Calculated properties

Formula & Symmetry & Method & Result \\
\hline
U3Fe2Si7 & Cmmm & r2SCAN & average net Bader charge per U atom 1.39 e; average net Bader charge per Fe atom -0.82 e; average net Bader charge per Si atom -0.36 e \\
RbNdSe₂ & R3̄m & r2SCAN+rVV10 & average net Bader charge per Rb atom 0.79 e; average net Bader charge per Nd atom 1.89 e; average net Bader charge per Se atom -1.34 e \\
SrAgAsO₄ & Cmcm & r2SCAN & average net Bader charge per Ag atom 0.66 e; average net Bader charge per Sr atom 1.67 e; average net Bader charge per As atom 2.81 e; average net Bader charge per O atom -1.28 e \\
La5Pd2Pt5 & C2/m & r2SCAN & average net Bader charge per La atom 1.57 e; average net Bader charge per Pd atom -0.74 e; average net Bader charge per Pt atom -1.27 e \\
K₄AuBr₃ & Cmmm & r2SCAN+rVV10 & average net Bader charge per K atom 0.83 e; average net Bader charge per Au atom -0.80 e; average net Bader charge per Br atom -0.84 e \\
MnVF₅ & Immm & r2SCAN+U & average net Bader charge per Mn atom 1.69 e; average net Bader charge per V atom 2.15 e; average net Bader charge per F atom -0.77 e \\
Cu₂HgMnSe₄ & I4̄2m & r2SCAN & average net Bader charge per Cu atom 0.51 e; average net Bader charge per Hg atom 0.41 e; average net Bader charge per Mn atom 1.10 e; average net Bader charge per Se atom -0.63 e \\
LiAc₂CoO₆ & I4/mmm & r2SCAN+U & average net Bader charge per Li atom 0.90 e; average net Bader charge per Co atom 1.77 e; average net Bader charge per Ac atom 2.30 e; average net Bader charge per O atom -1.21 e \\
Cu₅O₄(PO₄)₂ & P1̄ & r2SCAN & average net Bader charge per Cu atom 1.37 e; average net Bader charge per P atom 3.86 e; average net Bader charge per O atom -1.22 e \\
Cs₈Au₅I & I4̄ & r2SCAN & average net Bader charge per Cs atom 0.72 e; average net Bader charge per Au atom -0.98 e; average net Bader charge per I atom -0.83 e \\
Ta₂Fe₃Ir & P6₃/mmc & r2SCAN & average net Bader charge per Ta atom 1.04 e; average net Bader charge per Fe atom -0.10 e; average net Bader charge per Ir atom -1.78 e \\
Sr₃SbSe₄ & I4/mmm & r2SCAN+rVV10 & average net Bader charge per Sr atom 1.51 e; average net Bader charge per Sb atom 0.56 e; average net Bader charge per Se atom -1.27 e \\
Cs₃UF₈ & P6₃mc & r2SCAN+U & average net Bader charge per Cs atom 0.93 e; average net Bader charge per U atom 3.17 e; average net Bader charge per F atom -0.74 e \\
W₄Mo & I4/m & r2SCAN & average net Bader charge per W atom -0.03 e; average net Bader charge per Mo atom 0.13 e \\
La₃Ni₂Pd₂Si₄ & Immm & r2SCAN & average net Bader charge per La atom 1.53 e; average net Bader charge per Ni atom -0.75 e; average net Bader charge per Pd atom -0.76 e; average net Bader charge per Si atom -0.39 e \\
Rb2TlPaTe4 & P2/m & r2SCAN+rVV10 & average net Bader charge per Rb atom 0.78 e; average net Bader charge per Tl atom 0.43 e; average net Bader charge per Pa atom 1.91 e; average net Bader charge per Te atom -0.98 e \\
Nd4Co3O10 & P21/c & r2SCAN+U & average net Bader charge per Nd atom 2.19 e; average net Bader charge per Co atom 1.48 e; average net Bader charge per O atom -1.32 e \\
Ni₄PdCu₃ & P2/c & r2SCAN & average net Bader charge per Ni atom 0.04 e; average net Bader charge per Pd atom -0.40 e; average net Bader charge per Cu atom 0.08 e \\
KCuHF₆ & P1 & r2SCAN & average net Bader charge per K atom 0.93 e; average net Bader charge per Cu atom 1.83 e; average net Bader charge per H atom 0.74 e; average net Bader charge per F atom -0.58 e \\
CsRbGeSe2S & C2/m & r2SCAN+rVV10 & average net Bader charge per Cs atom 0.81 e; average net Bader charge per Rb atom 0.82 e; average net Bader charge per Ge atom 1.19 e; average net Bader charge per Se atom -0.94 e; average net Bader charge per S atom -0.94 e \\
YOsPO & P4/nmm & r2SCAN & average net Bader charge per Y atom 2.15 e; average net Bader charge per Os atom -0.29 e; average net Bader charge per P atom -0.44 e; average net Bader charge per O atom -1.43 e \\
Th₂Cu₄GaSi₃ & P4̄m2 & r2SCAN & average net Bader charge per Th atom 1.79 e; average net Bader charge per Cu atom -0.48 e; average net Bader charge per Ga atom -0.11 e; average net Bader charge per Si atom -0.52 e \\
Sr₃LaAl₃TaO₁₂ & Cmmm & r2SCAN & average net Bader charge per Sr atom 1.62 e; average net Bader charge per La atom 2.16 e; average net Bader charge per Al atom 2.60 e; average net Bader charge per Ta atom 2.98 e; average net Bader charge per O atom -1.48 e \\
Ba₂Pt₄InBi₃ & P4̄m2 & r2SCAN+rVV10 & average net Bader charge per Ba atom 1.31 e; average net Bader charge per Pt atom -1.03 e; average net Bader charge per In atom 0.52 e; average net Bader charge per Bi atom 0.33 e \\